First-principles data

La3CuAu3 (Imm2) by r2SCAN => cell volume per atom 25.8 Å^3/atom
Mn3PdPt12 (P4/mmm) by r2SCAN => mean atoms-in-molecules (AIM) basin volume for Mn 9.5 Å^3, mean atoms-in-molecules (AIM) basin volume for Pd 13.6 Å^3, mean atoms-in-molecules (AIM) basin volume for Pt 16.5 Å^3